Formula  Space group  Case  Functional  Remark  Result
amorphous Ta2O5 with 4.7 OH per nm²  -  C atom (in C9H21O3Ti; bonded to 3 H and C; one of 6 alike) of the adsorbed product of the step O-H* + Ti(OiPr)4 → O-Ti(OiPr)3* + iPrOH, coverage 0.79 per nm²  PBEsol ΔSCF on r2SCAN+rVV10 geometries  its lab check passed, but had no case like this; one small patch, and a learned potential made the glass; the surface is metastable, as it has a lower form; the product may have lower forms  core-level C 1s binding energy (from the vacuum level of the adsorbate-free surface, calibrated to one measured line) 289.45 eV
gas-phase abstraction MoHCp(CO)3 + CH3 → MoCp(CO)3 + CH4  -  -  ωB97X-D3(BJ)  -  Mo-H distance (reacting bond in the first reactant) 1.70 Å; Mo-H Mayer bond order (reacting bond in the first reactant) 0.72; Hirshfeld charge on the Mo in the first reactant 0.30 e
fluorinated monoclinic HfO2(001), with 7.6 bridging F per nm², then modified (O replaced by 2 F: 0.9 per nm²)  -  recoil ejection of HfF from the surface, kick along the outward normal to the group HfF as a whole, which has 3 Hf-O and 3 Hf-F bonds to the surface and whose Hf lies 1.70 Å below the highest atom, 1.06 nm² cell at 0 K  r2SCAN+rVV10 on r2SCAN geometries  not checked against measurements  frozen-atom removal energy (to take neutral HfF far away with every atom frozen) 21.31 eV
amorphous In-Zn oxide (In:Zn = 1:2)  -  Zn atom (bonded to 4 O; 3.16 Å from the defect) at an O vacancy holding one H (charge +1; as H on metal; the missing O was bonded to 4 Zn; nearest metals Zn at 1.9 Å, Zn at 1.9 Å, Zn at 2.4 Å, Zn at 3.1 Å and Zn at 3.2 Å)  DFT (r2SCAN)  such values missed their lab check; a learned potential made the glass  quadrupole coupling C_Q of ⁶⁷Zn -22.1 MHz; field-gradient asymmetry η 0.17
Nb substituted at the W position in non-crystalline WSi2  -  site-averaged  DFT (r2SCAN)  a learned potential made the glass  Bader charge of Nb 0.91 e; Bader volume of Nb 13.4 Å³; magnetic moment of Nb 0 μB; distance from Nb to its nearest atom 2.51 Å
Ga vacancy near the interface between Al2SiO5 and GaN(0001)  -  6.1 Å into GaN from interface 1, Ga-polarity (0001) face of GaN touching Al2SiO5, 4 bonds to N  hybrid DFT (HSE06)  one site in one model; this method missed its lab check  vertical level above valence band of GaN (charge 0 to -1) 2.00 eV; relaxation energy after the vertical transition (charge 0 to -1) 0.59 eV; vertical level above valence band of GaN (charge -1 to 0) 0.93 eV; relaxation energy after the vertical transition (charge -1 to 0) 0.48 eV; mass-weighted displacement ΔQ between the charge states (0/-1) 1.9 amu^½ Å
aqueous Si(OH)F2-GeH3 + F⁻ reaction (Si–Ge cleavage, SiGe cluster model)  -  plus 3 explicit H2O, etchant conc. 1 M, proceeding associatively on a path other than the lowest found  r2SCAN-D4/SMD//B3LYP-D4  this method missed its lab check; ωB97M-V's barriers for Ge and SiGe are far above those from measured etch rates  Gibbs energy barrier at 25 °C (largest rise from the reactants or any minimum reached first) 53.6 kJ/mol
single Hf atom on unsupported 1H-phase MoTe2 monolayer with one substitutional O at an upper-face Te site  -  -  rev-vdW-DF2 on r2SCAN+rVV10 geometries  the same calculation in r2SCAN+rVV10 missed its lab check; the atom pulls one of the sheet's from its place  binding energy (at its deepest site, against the free atom, positive if bound) 5.76 eV; energy relative to an adatom on the pristine sheet (at its deepest site) -3.91 eV
non-crystalline Ga-Zn oxide of metal composition Ga:Zn = 5:1  -  O atom (bonded to 2 Ga and 1 Zn; 2.87 Å from the defect) at interstitial H (charge -1; as a hydroxyl; nearest metals Zn at 2.5 Å, Ga at 2.5 Å, Zn at 2.6 Å, Ga at 2.8 Å and Ga at 3.0 Å)  DFT (r2SCAN)  such values missed their lab check; a learned potential made the glass; metals trap two of the electrons  quadrupole coupling C_Q of ¹⁷O 5.57 MHz; field-gradient asymmetry η 0.67
gaseous WCl5(py)  -  name: pentachloro(pyridine)tungsten  ωB97M-V without VV10//ωB97X-D3(BJ)  not checked against measurements  mean static electronic polarizability 27.6 Å³
non-crystalline In-Ga oxide of metal composition In:Ga = 2:1  -  In atom (bonded to 6 O at 2.16 to 2.28 Å), pristine structure from quench run 8  LAK on r2SCAN geometries  such values missed their lab check, which had only other elements; a learned potential made the glass; the sign means little, as η is near 1  quadrupole coupling C_Q of ¹¹⁵In -120 MHz
amorphous In-Zn oxide (In:Zn = 2:1)  -  In atom (bonded to 5 O; 3.90 Å from the defect) at interstitial H (charge +1; as a hydroxyl; nearest metals In at 2.6 Å, In at 2.6 Å, In at 2.7 Å, Zn at 2.8 Å and Zn at 2.9 Å)  LAK on r2SCAN geometries  such values missed their lab check, which had only other elements; a learned potential made the glass; the sign means little, as η is near 1  quadrupole coupling C_Q of ¹¹⁵In 164 MHz
α-GaN  -  Ga-site Mg paired with Ga-site Si, charge 0, C1 symmetry, local vibrational mode: the 7th highest of 9, in a phonon gap  DFT (r2SCAN)  -  angle of the motion from the c axis (for the defect's Si) 78 degrees
CH3C(C)CH3(a) → CH3C(C)CH2(a) + H(a) on RuAl(110)-Al/Ru  -  -  r2SCAN+rVV10//rev-vdW-DF2  the same calculation in rev-vdW-DF2 missed its lab check; the slab's lower magnetic state isn't used  activation barrier from the adsorbed reactant 0.58 eV
Ta2C  P-3m1  interstitial O, most stable site, O taken from O2 gas  PBEsol on rescaled r2SCAN geometries  not checked against measurements  solution energy (without zero-point energy) -2.43 eV; solution energy (with zero-point energy from r2SCAN) -2.40 eV
non-crystalline Ga-Zn oxide of metal composition Ga:Zn = 2:1  -  O atom (bonded to 1 Ga and 3 Zn; 3.09 Å from the defect) at an O vacancy with one H 2.2 Å away (charge -1; as H on metal; the missing O was bonded to 2 Ga and 1 Zn; the metals nearest to the vacant site are Ga at 1.2 Å, Zn at 1.9 Å, Ga at 2.4 Å, Ga at 2.7 Å and Zn at 3.1 Å)  HSE06 on r2SCAN geometries  such values missed their lab check; a learned potential made the glass; metals trap two of the electrons  quadrupole coupling C_Q of ¹⁷O -1.84 MHz